Calculated properties

Within r²SCAN, SrCaZnAl in F-43m is found to have an E_f of -0.17 eV/atom.
Within r2SCAN+rVV10, RbAgSrI4 in P2_1/m is found to have an E_f of -1.39 eV/atom.
Within r²SCAN, Ca2GaGe3 in Cm is found to have an E_f of -0.45 eV/atom.
NaLa4AuO8 in Cmmm was studied in r²SCAN, where its E_f equals -2.94 eV/atom.
Y4AuTeSe2 in P2/m was studied in r2SCAN+rVV10, where its E_f equals -1.63 eV/atom.
Y3Ni4In7 in C2/m was studied in r²SCAN, where its E_f equals -0.44 eV/atom.
Sc2Rh4Ir2C in I4/mmm was studied in r²SCAN, where its E_f equals -0.69 eV/atom.
Within r²SCAN, Zr2Co4Ga3 in Cmce is found to have an E_f of -0.32 eV/atom.
Sc4AgP in F-43m was studied in r²SCAN, where its E_f equals -0.67 eV/atom.
Y3Co8Sn4 in P63mc was studied in r²SCAN, where its E_f equals -0.27 eV/atom.
C14H11ClN4O2S in P-1 was studied in r2SCAN+rVV10, where its E_f equals -0.12 eV/atom.
Within r2SCAN+U+rVV10, K2TlCuCl5 in P4/mmm is found to have an E_f of -1.48 eV/atom.
Within r²SCAN, SrPd2In in Pmma is found to have an E_f of -0.67 eV/atom.
Within r²SCAN, K2CaV2O7 in P-1 is found to have an E_f of -2.75 eV/atom.
Ca4Ni3CoSi8O24 in P2 was studied in r2SCAN+U, where its E_f equals -2.88 eV/atom.
MgHfRhCu in F-43m was studied in r²SCAN, where its E_f equals -0.46 eV/atom.